Relaxed structures from a DFT study of Cl on Te's site next to interstitial H in ZnTe (F-43m)

They can include metastable forms and reference structures, such as a clean host or a free molecule. Learned potentials proposed many of the starting structures, and made any amorphous part.

A periodic cell (ClHTe127Zn128), relaxed in DD-r2SCAN (12.7% exact exchange):
257
Lattice="-12.2225 12.2225 12.2225 12.2225 -12.2225 12.2225 12.2225 12.2225 -12.2225" pbc="T T T"
Zn 12.178 9.248 -9.122
Te 13.697 7.72 -7.6
Te 10.664 10.765 -7.608
Zn 9.167 9.178 -6.111
Zn 6.108 12.224 -6.106
Zn 9.142 15.288 -6.086
Zn 6.101 18.329 -6.098
Te 10.697 7.637 -4.598
Te 16.796 7.638 -4.606
Te 7.635 10.694 -4.579
Te 4.574 13.742 -4.573
Te 4.581 19.86 -4.568
Te 7.602 16.799 -4.546
Zn 9.177 6.106 -3.068
Zn 15.271 6.117 -3.07
Zn 6.117 9.147 -3.061
Zn 12.225 9.17 -3.066
Zn 9.162 12.224 -3.052
Zn 6.061 15.276 -3.005
Zn 3.055 18.322 -3.045
Te 1.581 19.943 -1.567
Te 7.659 1.549 -1.537
Te 19.846 1.543 -1.544
Te 4.598 4.58 -1.542
Te 10.711 4.587 -1.538
Te 16.793 4.581 -1.541
Te 7.65 7.625 -1.534
Te 13.754 7.647 -1.535
Te 4.588 10.664 -1.532
Te 10.694 10.691 -1.532
Te 7.629 13.742 -1.518
Te 4.5 16.773 -1.444
Zn 0.004 0.017 0.005
Zn 6.131 0.04 0.001
Zn 18.323 0.016 -0.008
Zn 3.062 3.065 -0.005
Zn 9.186 3.067 -0.002
Zn 15.272 3.056 -0.006
Zn 21.378 3.063 -0.012
Zn 6.122 6.101 -0.003
Zn 12.235 6.113 -0.005
Zn 18.317 6.103 -0.007
Zn 3.059 9.137 -0.003
Zn 9.185 9.146 -0.004
Zn 6.144 12.163 -0.006
Zn 12.219 12.22 0.001
Zn 3.081 15.019 -0.024
Zn 9.155 15.273 0.01
Zn 6.101 18.322 0.001
Zn 0.316 18.63 0.317
Te 1.528 -1.515 1.528
Te 7.649 -1.5 1.527
Te 13.75 -1.528 1.528
Te 19.852 -1.499 1.529
Te 4.59 1.547 1.533
Te 10.705 1.533 1.528
Te 16.795 1.533 1.529
Te 1.528 4.585 1.528
Te 7.652 4.583 1.531
Te 13.75 4.581 1.528
Te 19.848 4.582 1.526
Te 4.592 7.619 1.53
Te 10.709 7.63 1.532
Te 16.792 7.63 1.525
Te 1.528 10.656 1.528
Te 7.659 10.657 1.536
Te 10.687 13.744 1.53
Cl 1.53 15.94 1.53
Te 7.622 16.803 1.531
H 1.527 18.606 1.528
Te 4.633 13.656 1.556
Te -1.568 19.943 1.582
Zn 2.738 18.63 2.739
Zn 18.345 -3.053 3.054
Zn 6.126 -3.018 3.064
Zn 12.217 -3.047 3.061
Zn 3.051 0.017 3.052
Zn 9.177 0.016 3.065
Zn 15.277 -0.003 3.059
Zn 21.369 0.04 3.056
Zn -0.006 3.065 3.062
Zn 6.123 3.064 3.069
Zn 12.228 3.056 3.063
Zn 18.314 3.067 3.059
Zn 3.068 6.097 3.069
Zn 9.183 6.103 3.064
Zn 15.266 6.113 3.061
Zn -0.004 9.137 3.06
Zn 6.125 9.135 3.065
Zn 12.218 9.175 3.061
Zn 3.066 12.156 3.067
Zn 9.145 12.231 3.061
Zn -0.025 15.019 3.082
Zn 6.04 15.327 3.067
Zn -3.046 18.322 3.056
Te 4.371 16.911 4.372
Te -1.445 16.773 4.501
Te 4.585 -1.503 4.585
Te 10.69 -1.521 4.596
Te 16.81 -1.531 4.584
Te 1.533 1.547 4.59
Te 7.654 1.543 4.601
Te 13.749 1.522 4.592
Te 19.841 1.549 4.594
Te -1.543 4.58 4.599
Te 4.612 4.591 4.612
Te 10.707 4.581 4.598
Te 16.789 4.587 4.595
Te 1.53 7.619 4.592
Te 7.658 7.622 4.6
Te 13.747 7.647 4.592
Te -1.532 10.664 4.588
Te 4.599 10.652 4.6
Te 10.683 10.701 4.588
Te -4.573 13.742 4.575
Te 1.556 13.656 4.634
Te 7.599 13.773 4.567
Te -4.568 19.86 4.581
Zn 3.067 15.328 6.04
Zn 5.983 18.307 5.983
Zn 9.151 -3.061 6.106
Zn 15.283 -3.076 6.094
Zn 3.063 -3.018 6.127
Zn 0 0.039 6.132
Zn 6.117 0.015 6.118
Zn 12.218 0.009 6.134
Zn 3.068 3.064 6.124
Zn 9.181 3.063 6.142
Zn 15.269 3.05 6.124
Zn -0.004 6.101 6.123
Zn 12.23 6.117 6.126
Zn -3.062 9.147 6.118
Zn 3.064 9.135 6.126
Zn 9.172 9.162 6.127
Zn -6.106 12.224 6.109
Zn -0.006 12.163 6.145
Zn 6.107 12.225 6.108
Zn -3.006 15.276 6.062
Zn 9.137 15.285 6.097
Zn -6.099 18.329 6.101
Zn 0 18.322 6.102
Zn 6.161 6.097 6.161
Te 10.679 -4.6 7.621
Te 16.813 -4.597 7.629
Te 13.743 -1.565 7.619
Te 1.527 -1.5 7.649
Te 7.639 -1.523 7.64
Te -4.579 10.694 7.635
Te 7.639 10.7 7.639
Te -1.519 13.742 7.629
Te 4.566 13.773 7.599
Te -4.546 16.799 7.602
Te 1.531 16.802 7.623
Te 7.564 16.824 7.565
Te -1.538 1.549 7.66
Te 4.6 1.543 7.655
Te 10.712 1.551 7.68
Te 1.53 4.583 7.653
Te 7.714 4.602 7.715
Te 13.747 4.58 7.656
Te -1.535 7.625 7.651
Te 4.599 7.622 7.659
Te 10.705 7.638 7.662
Te 1.535 10.657 7.66
Zn 9.117 -6.126 9.118
Zn 15.284 -0.059 9.135
Zn 3.06 12.231 9.146
Zn -6.087 15.288 9.143
Zn 6.097 15.285 9.137
Zn 15.282 -6.122 9.156
Zn 6.106 -3.061 9.152
Zn 12.214 -3.088 9.154
Zn 3.064 0.016 9.178
Zn 9.171 0.002 9.172
Zn -0.003 3.067 9.187
Zn 6.141 3.063 9.182
Zn 12.212 3.105 9.239
Zn -3.068 6.106 9.178
Zn 3.063 6.103 9.184
Zn -0.005 9.146 9.186
Zn -6.112 9.178 9.168
Zn 6.127 9.162 9.173
Zn 12.215 9.205 9.152
Zn -3.053 12.224 9.162
Zn 9.161 12.238 9.162
Zn 0.009 15.273 9.156
Zn 9.295 6.085 9.296
Te 13.723 1.434 10.646
Te 13.745 -10.676 10.689
Te 10.666 -7.632 10.667
Te 7.62 -4.6 10.679
Te 13.748 -4.603 10.687
Te 10.679 -1.57 10.679
Te 4.595 -1.521 10.691
Te 1.527 1.533 10.705
Te 7.68 1.551 10.713
Te -1.539 4.587 10.712
Te 4.597 4.581 10.708
Te -4.598 7.637 10.698
Te 1.531 7.63 10.709
Te 7.662 7.638 10.706
Te -1.532 10.691 10.695
Te 4.587 10.701 10.684
Te 10.693 10.72 10.694
Te -7.609 10.765 10.665
Te 1.529 13.744 10.687
Te 10.907 4.689 10.908
Zn 12.21 -6.126 12.21
Zn 9.153 -3.088 12.214
Zn 3.06 -3.047 12.218
Zn 12.212 -0.067 12.213
Zn 6.133 0.009 12.218
Zn 3.062 3.056 12.229
Zn 9.238 3.105 12.213
Zn -0.005 6.113 12.235
Zn 6.125 6.117 12.23
Zn -9.123 9.248 12.179
Zn -3.067 9.17 12.226
Zn 3.061 9.175 12.219
Zn 9.151 9.205 12.216
Zn 0 12.22 12.22
Te 10.688 -10.676 13.746
Te 10.686 -4.603 13.749
Te 7.619 -1.565 13.743
Te 10.645 1.434 13.723
Te 4.592 1.522 13.749
Te 7.656 4.58 13.748
Te 4.591 7.647 13.747
Te -7.6 7.72 13.697
Te 1.528 -1.528 13.751
Te 1.528 4.581 13.751
Te -1.535 7.647 13.755
Zn 9.156 -6.122 15.282
Zn 6.093 -3.077 15.284
Zn 9.134 -0.059 15.285
Zn 3.059 -0.003 15.278
Zn -0.007 3.056 15.273
Zn 6.123 3.05 15.269
Zn -3.07 6.117 15.271
Zn 3.061 6.113 15.266
Te 7.628 -4.597 16.813
Te 4.584 -1.531 16.811
Te 1.528 1.533 16.796
Te -1.542 4.581 16.794
Te 4.594 4.587 16.79
Te -4.607 7.638 16.796
Te 1.524 7.63 16.793
Zn 3.053 -3.053 18.345
Zn -0.008 0.016 18.324
Zn 3.058 3.067 18.315
Zn -0.008 6.103 18.318
Te -1.544 1.543 19.847
Te 4.593 1.549 19.842
Te 1.525 4.582 19.849
Te 1.529 -1.499 19.852
Zn 3.055 0.04 21.37
Zn -0.012 3.064 21.378

A periodic cell (ClHTe127Zn128, charge +2), relaxed in r2SCAN:
257
Lattice="-12.2279 12.2279 12.2279 12.2279 -12.2279 12.2279 12.2279 12.2279 -12.2279" pbc="T T T"
Te 13.805 7.627 -7.61
Te 7.626 13.805 -7.61
Cl 10.76 10.762 -7.337
H 8.409 8.41 -6.857
Zn 9.617 9.618 -5.683
Te 7.649 4.572 -4.574
Te 13.762 4.581 -4.58
Te 10.764 7.623 -4.558
Te 13.766 10.682 -4.568
Te 7.623 10.765 -4.558
Te 4.58 13.762 -4.58
Te 10.681 13.767 -4.567
Zn 18.338 3.062 -3.061
Zn 15.293 6.114 -3.053
Zn 6.113 15.293 -3.053
Zn 3.061 18.339 -3.061
Zn 6.103 3.04 -3.038
Zn 3.04 6.104 -3.037
Zn 9.138 6.114 -3.028
Zn 6.113 9.138 -3.027
Zn 12.275 9.173 -2.983
Zn 9.172 12.275 -2.983
Te 1.53 1.53 -1.531
Te 7.643 1.525 -1.522
Te 13.754 1.531 -1.528
Te 19.871 1.529 -1.529
Te 4.582 4.582 -1.522
Te 10.699 4.594 -1.535
Te 16.815 4.585 -1.527
Te 1.525 7.643 -1.522
Te 7.645 7.645 -1.506
Te 13.779 7.629 -1.498
Te 4.594 10.699 -1.535
Te 10.701 10.702 -1.514
Te 1.531 13.754 -1.528
Te 7.628 13.78 -1.498
Te 4.584 16.816 -1.527
Te 1.529 19.872 -1.529
Zn 6.117 -0.004 0.007
Zn 12.219 0.006 -0.003
Zn 3.054 3.054 0.008
Zn 9.167 3.061 0.001
Zn 15.277 3.064 -0.005
Zn -0.005 6.117 0.007
Zn 6.103 6.103 0.017
Zn 12.222 6.11 0.015
Zn 3.06 9.167 0.001
Zn 9.176 9.176 0.028
Zn 0.006 12.219 -0.003
Zn 6.109 12.223 0.015
Zn 3.064 15.278 -0.005
Te 1.545 -1.492 1.513
Te 7.647 -1.528 1.53
Te 13.748 -1.525 1.526
Te -1.493 1.545 1.513
Te 4.586 1.529 1.532
Te 10.697 1.535 1.526
Te 16.811 1.532 1.53
Te 1.528 4.586 1.532
Te 7.641 4.584 1.532
Te 13.755 4.583 1.533
Te -1.528 7.647 1.53
Te 4.584 7.642 1.533
Te 10.699 7.64 1.538
Te 1.534 10.697 1.526
Te 7.639 10.699 1.538
Te 13.755 10.697 1.535
Te -1.526 13.748 1.526
Te 4.583 13.756 1.533
Te 10.697 13.756 1.535
Te 1.532 16.811 1.53
Zn 21.14 0.277 2.813
Zn 0.277 21.14 2.812
Zn 15.256 0.02 3.044
Zn 18.312 3.097 3.043
Zn 0.02 15.257 3.044
Zn 3.096 18.312 3.043
Zn 12.217 -3.053 3.055
Zn 3.093 0.005 3.081
Zn 9.173 0.004 3.056
Zn 0.005 3.093 3.081
Zn 6.116 3.058 3.065
Zn 12.22 3.06 3.057
Zn 3.057 6.116 3.065
Zn 9.166 6.112 3.064
Zn 15.276 6.123 3.055
Zn 0.004 9.173 3.056
Zn 6.112 9.167 3.064
Zn 12.227 9.171 3.064
Zn -3.053 12.217 3.055
Zn 3.06 12.22 3.057
Zn 9.17 12.227 3.064
Zn 6.122 15.277 3.055
Te 7.646 -4.586 4.589
Te 13.744 -4.587 4.586
Te 4.608 -1.526 4.588
Te 10.697 -1.526 4.585
Te 16.782 -1.517 4.595
Te 1.507 1.508 4.58
Te 7.647 1.532 4.586
Te 13.748 1.533 4.589
Te -1.527 4.609 4.588
Te 4.574 4.575 4.588
Te 10.698 4.586 4.587
Te 16.803 4.597 4.591
Te -4.587 7.647 4.589
Te 1.531 7.647 4.586
Te 7.635 7.635 4.589
Te 13.755 7.644 4.588
Te -1.526 10.698 4.585
Te 4.585 10.698 4.587
Te 10.693 10.694 4.587
Te -4.587 13.745 4.586
Te 1.533 13.749 4.589
Te 7.643 13.755 4.588
Te -1.517 16.783 4.595
Te 4.597 16.804 4.592
Zn 6.124 -6.116 6.114
Zn 12.217 -6.118 6.119
Zn 9.174 -3.056 6.114
Zn 15.25 -3.065 6.121
Zn 3.11 -3.033 6.133
Zn 6.133 0.009 6.123
Zn 12.221 0 6.114
Zn 18.302 0.032 6.088
Zn -3.033 3.11 6.133
Zn 3.051 3.051 6.123
Zn 9.174 3.058 6.115
Zn 15.276 3.063 6.111
Zn -6.116 6.125 6.114
Zn 0.009 6.133 6.123
Zn 6.107 6.107 6.115
Zn 12.228 6.111 6.109
Zn -3.056 9.174 6.114
Zn 3.057 9.175 6.115
Zn 9.165 9.165 6.11
Zn -6.119 12.218 6.119
Zn 0 12.221 6.114
Zn 6.11 12.229 6.109
Zn 12.219 12.219 6.114
Zn -3.066 15.251 6.121
Zn 3.063 15.276 6.111
Zn 0.032 18.302 6.089
Zn 0.068 0.069 6.223
Te 7.644 -7.644 7.645
Te 13.753 -7.643 7.645
Te 4.595 -4.59 7.65
Te 10.698 -4.585 7.644
Te 7.646 -1.531 7.644
Te 13.749 -1.528 7.647
Te 4.584 1.526 7.641
Te 10.699 1.528 7.644
Te -4.59 4.596 7.65
Te 1.525 4.584 7.641
Te 7.64 4.582 7.641
Te 13.755 4.587 7.644
Te -7.644 7.645 7.645
Te -1.531 7.647 7.644
Te 4.582 7.64 7.641
Te 10.697 7.638 7.637
Te -4.585 10.698 7.644
Te 1.528 10.7 7.644
Te 7.637 10.697 7.637
Te -1.528 13.749 7.647
Te -7.643 13.754 7.645
Te 4.587 13.756 7.644
Te 16.799 -4.578 7.654
Zn 12.237 9.157 9.148
Zn 9.157 12.237 9.148
Zn 9.167 -6.109 9.169
Zn 6.123 -3.053 9.177
Zn 12.221 -3.061 9.176
Zn 3.071 0.013 9.188
Zn 9.177 -0.006 9.168
Zn 15.279 -0.005 9.173
Zn 12.234 3.05 9.165
Zn 0.013 3.072 9.189
Zn 6.116 3.056 9.169
Zn -3.054 6.124 9.177
Zn 3.056 6.116 9.169
Zn 9.174 6.107 9.158
Zn -6.11 9.167 9.169
Zn -0.006 9.177 9.168
Zn 6.107 9.174 9.158
Zn -3.062 12.221 9.176
Zn 3.049 12.235 9.165
Zn -0.005 15.279 9.173
Te 10.702 -7.637 10.697
Te 7.645 -4.584 10.702
Te 4.587 -1.531 10.702
Te 10.7 -1.529 10.701
Te 1.528 1.528 10.705
Te 7.638 1.517 10.69
Te -1.532 4.587 10.702
Te 4.58 4.58 10.694
Te 10.698 4.58 10.694
Te -4.585 7.645 10.702
Te 1.517 7.638 10.69
Te 7.638 7.638 10.69
Te -7.637 10.703 10.697
Te -1.53 10.7 10.701
Te 4.579 10.698 10.694
Te 10.698 10.698 10.67
Zn 9.162 -9.148 12.209
Zn 6.111 -6.106 12.224
Zn 9.172 -3.054 12.229
Zn 3.072 -3.049 12.249
Zn 0.008 0.008 12.247
Zn 6.117 -0.004 12.229
Zn 9.183 3.024 12.203
Zn -3.05 3.072 12.249
Zn 3.058 3.058 12.233
Zn -6.106 6.112 12.224
Zn -0.005 6.118 12.229
Zn 6.108 6.108 12.205
Zn 12.246 6.087 12.202
Zn -9.148 9.163 12.208
Zn -3.055 9.172 12.228
Zn 3.023 9.184 12.203
Zn 9.176 9.177 12.165
Zn 6.087 12.246 12.202
Zn 12.217 12.217 12.178
Te 7.626 4.549 13.726
Te 4.549 7.626 13.726
Te 10.673 7.637 13.74
Te 7.636 10.674 13.74
Te 7.644 -7.636 13.755
Te 4.592 -4.586 13.764
Te 7.642 -1.53 13.757
Te 4.579 1.519 13.753
Te -4.587 4.592 13.764
Te 1.519 4.579 13.753
Te -7.637 7.644 13.755
Te -1.53 7.643 13.757
Zn 9.241 5.982 15.208
Zn 5.982 9.241 15.208
Zn 9.164 -6.095 15.281
Zn 6.116 -3.053 15.289
Zn 3.054 -0.005 15.292
Zn 6.108 3.024 15.286
Zn -0.006 3.055 15.292
Zn -3.054 6.116 15.289
Zn 3.024 6.108 15.286
Zn -6.096 9.164 15.281
Te 7.44 7.44 16.617
Te 4.585 -1.53 16.815
Te 1.518 1.518 16.814
Te -1.53 4.585 16.815
Te 4.553 4.554 16.799
Zn 3.058 -3.059 18.34
Zn -3.06 3.059 18.34
Zn 3.029 3.03 18.357
Zn 6.003 6.003 18.436
Te 1.53 -1.529 19.867
Te -1.53 1.53 19.867
Zn 3.056 -0.006 21.396
Zn -0.007 3.056 21.396

A periodic cell (ClHTe127Zn128), relaxed in r2SCAN:
257
Lattice="-12.2279 12.2279 12.2279 12.2279 -12.2279 12.2279 12.2279 12.2279 -12.2279" pbc="T T T"
Zn 12.183 9.251 -9.126
Te 13.702 7.723 -7.602
Te 10.669 10.769 -7.611
Zn 9.171 9.182 -6.114
Zn 6.111 12.229 -6.108
Zn 9.146 15.294 -6.089
Zn 6.104 18.337 -6.101
Te 10.702 7.64 -4.6
Te 16.803 7.641 -4.608
Te 7.638 10.699 -4.581
Te 4.577 13.748 -4.575
Te 4.583 19.869 -4.57
Te 7.605 16.806 -4.547
Zn 9.181 6.109 -3.069
Zn 15.278 6.12 -3.071
Zn 6.12 9.151 -3.063
Zn 12.23 9.173 -3.068
Zn 9.166 12.229 -3.053
Zn 6.063 15.283 -3.006
Zn 3.057 18.33 -3.047
Te 1.582 19.951 -1.568
Te 7.663 1.549 -1.538
Te 19.855 1.544 -1.544
Te 4.6 4.582 -1.543
Te 10.716 4.589 -1.539
Te 16.801 4.583 -1.542
Te 7.653 7.629 -1.535
Te 13.76 7.65 -1.535
Te 4.59 10.669 -1.532
Te 10.699 10.696 -1.532
Te 7.632 13.748 -1.519
Te 4.502 16.781 -1.445
Zn 0.004 0.017 0.005
Zn 6.134 0.04 0.001
Zn 18.331 0.016 -0.008
Zn 3.063 3.066 -0.005
Zn 9.19 3.068 -0.002
Zn 15.279 3.057 -0.006
Zn 21.387 3.065 -0.012
Zn 6.125 6.103 -0.003
Zn 12.24 6.115 -0.005
Zn 18.326 6.105 -0.007
Zn 3.061 9.141 -0.003
Zn 9.189 9.15 -0.004
Zn 6.147 12.169 -0.006
Zn 12.225 12.225 0.001
Zn 3.083 15.024 -0.025
Zn 9.159 15.28 0.01
Zn 6.104 18.33 0
Zn 0.318 18.639 0.319
Te 1.528 -1.516 1.529
Te 7.652 -1.501 1.528
Te 13.756 -1.528 1.529
Te 19.86 -1.5 1.53
Te 4.591 1.547 1.534
Te 10.709 1.534 1.529
Te 16.803 1.534 1.529
Te 1.528 4.587 1.529
Te 7.656 4.584 1.532
Te 13.756 4.583 1.529
Te 19.857 4.584 1.526
Te 4.594 7.623 1.531
Te 10.713 7.633 1.532
Te 16.8 7.633 1.526
Te 1.529 10.661 1.529
Te 7.663 10.661 1.536
Te 10.691 13.75 1.53
Cl 1.53 15.95 1.531
Te 7.626 16.81 1.532
H 1.528 18.618 1.528
Te 4.636 13.662 1.558
Te -1.569 19.951 1.583
Zn 2.737 18.638 2.738
Zn 18.353 -3.054 3.055
Zn 6.129 -3.02 3.065
Zn 12.223 -3.049 3.062
Zn 3.052 0.017 3.053
Zn 9.181 0.016 3.066
Zn 15.284 -0.003 3.061
Zn 21.379 0.04 3.057
Zn -0.006 3.066 3.064
Zn 6.126 3.065 3.07
Zn 12.234 3.057 3.064
Zn 18.322 3.068 3.06
Zn 3.07 6.1 3.07
Zn 9.187 6.105 3.065
Zn 15.273 6.115 3.063
Zn -0.004 9.141 3.061
Zn 6.128 9.139 3.066
Zn 12.223 9.179 3.063
Zn 3.067 12.161 3.068
Zn 9.149 12.237 3.062
Zn -0.026 15.024 3.084
Zn 6.042 15.335 3.07
Zn -3.048 18.33 3.058
Te 4.372 16.92 4.373
Te -1.445 16.781 4.502
Te 4.587 -1.504 4.587
Te 10.695 -1.521 4.598
Te 16.818 -1.532 4.586
Te 1.533 1.547 4.592
Te 7.657 1.544 4.603
Te 13.755 1.522 4.594
Te 19.85 1.549 4.596
Te -1.543 4.582 4.601
Te 4.614 4.592 4.615
Te 10.712 4.583 4.6
Te 16.797 4.589 4.597
Te 1.53 7.623 4.594
Te 7.661 7.625 4.602
Te 13.753 7.65 4.593
Te -1.533 10.669 4.591
Te 4.601 10.657 4.602
Te 10.688 10.706 4.59
Te -4.575 13.748 4.577
Te 1.557 13.662 4.637
Te 7.602 13.779 4.569
Te -4.571 19.869 4.584
Zn 3.069 15.335 6.043
Zn 5.985 18.315 5.985
Zn 9.155 -3.062 6.109
Zn 15.29 -3.078 6.097
Zn 3.065 -3.02 6.13
Zn 0 0.04 6.134
Zn 6.12 0.015 6.12
Zn 12.223 0.009 6.137
Zn 3.069 3.065 6.126
Zn 9.185 3.064 6.145
Zn 15.276 3.051 6.126
Zn -0.004 6.103 6.125
Zn 12.235 6.12 6.129
Zn 3.065 9.139 6.128
Zn -3.063 9.151 6.121
Zn 9.176 9.166 6.13
Zn -6.109 12.229 6.112
Zn -0.006 12.169 6.148
Zn 6.11 12.23 6.11
Zn -3.006 15.283 6.064
Zn 9.141 15.292 6.1
Zn -6.101 18.337 6.104
Zn 0 18.33 6.105
Zn 6.164 6.1 6.164
Te 10.683 -4.602 7.624
Te 16.82 -4.599 7.632
Te 13.749 -1.566 7.623
Te 7.643 -1.523 7.643
Te -4.581 10.699 7.639
Te 7.642 10.705 7.643
Te -1.52 13.748 7.633
Te 4.568 13.779 7.602
Te -4.548 16.806 7.605
Te 1.532 16.81 7.626
Te 7.567 16.831 7.568
Te 1.527 -1.501 7.652
Te -1.538 1.549 7.663
Te 4.602 1.544 7.658
Te 10.717 1.552 7.684
Te 1.531 4.584 7.656
Te 7.718 4.604 7.718
Te 13.753 4.582 7.659
Te -1.535 7.629 7.654
Te 4.601 7.625 7.662
Te 10.709 7.641 7.665
Te 1.536 10.662 7.663
Zn 9.121 -6.129 9.122
Zn 15.291 -0.059 9.139
Zn 3.062 12.237 9.149
Zn -6.089 15.294 9.147
Zn 6.1 15.292 9.142
Zn 15.289 -6.125 9.161
Zn 6.108 -3.062 9.156
Zn 12.219 -3.089 9.158
Zn 3.065 0.016 9.182
Zn 9.175 0.002 9.176
Zn -0.003 3.068 9.191
Zn 6.144 3.064 9.186
Zn 12.217 3.107 9.243
Zn -3.07 6.109 9.182
Zn 3.064 6.105 9.188
Zn -0.005 9.15 9.19
Zn -6.114 9.182 9.172
Zn 6.129 9.166 9.177
Zn 12.22 9.209 9.156
Zn -3.054 12.229 9.167
Zn 9.165 12.243 9.166
Zn 0.009 15.28 9.16
Zn 9.3 6.087 9.301
Te 13.751 -10.681 10.694
Te 10.671 -7.635 10.671
Te 7.624 -4.602 10.684
Te 13.755 -4.605 10.692
Te 10.684 -1.571 10.684
Te 4.597 -1.521 10.696
Te 13.728 1.434 10.65
Te 1.528 1.534 10.71
Te 7.683 1.552 10.717
Te -1.539 4.589 10.716
Te 4.599 4.583 10.713
Te -4.6 7.641 10.702
Te 1.532 7.633 10.714
Te 7.665 7.641 10.71
Te -1.533 10.696 10.7
Te 4.59 10.706 10.688
Te 10.698 10.724 10.699
Te -7.612 10.769 10.669
Te 1.53 13.75 10.692
Te 10.913 4.692 10.913
Zn 12.215 -6.128 12.216
Zn 9.157 -3.089 12.22
Zn 3.062 -3.049 12.223
Zn 12.218 -0.067 12.218
Zn 6.136 0.009 12.224
Zn 3.064 3.057 12.234
Zn 9.243 3.107 12.217
Zn -0.005 6.115 12.241
Zn 6.128 6.12 12.236
Zn -3.068 9.173 12.231
Zn 3.062 9.179 12.224
Zn 9.155 9.209 12.221
Zn -9.127 9.251 12.184
Zn 0 12.225 12.225
Te 7.622 -1.566 13.75
Te 10.649 1.434 13.729
Te -7.603 7.723 13.703
Te 10.693 -10.681 13.752
Te 10.691 -4.605 13.755
Te 1.528 -1.528 13.757
Te 4.593 1.522 13.756
Te 1.528 4.583 13.757
Te 7.659 4.582 13.754
Te -1.536 7.65 13.761
Te 4.593 7.65 13.753
Zn 9.16 -6.125 15.289
Zn 6.096 -3.078 15.29
Zn 9.138 -0.059 15.292
Zn 3.06 -0.003 15.285
Zn -0.007 3.057 15.279
Zn 6.126 3.051 15.276
Zn -3.072 6.12 15.278
Zn 3.062 6.115 15.273
Te 7.632 -4.599 16.821
Te 4.586 -1.532 16.818
Te 1.529 1.534 16.804
Te -1.543 4.583 16.801
Te 4.596 4.589 16.798
Te -4.608 7.641 16.804
Te 1.525 7.633 16.8
Zn -0.008 0.016 18.332
Zn 3.06 3.068 18.323
Zn -0.008 6.105 18.326
Zn 3.054 -3.054 18.354
Te 1.53 -1.5 19.861
Te -1.545 1.544 19.856
Te 4.595 1.549 19.85
Te 1.526 4.584 19.858
Zn 3.056 0.04 21.379
Zn -0.012 3.065 21.388
